r²SCAN+D3(BJ) run on Hf2 Se7 Te1 Zr2 in Pm finished: mean interatomic distance between zirconium and its 6 nearest neighbouring atoms = 2.707 Å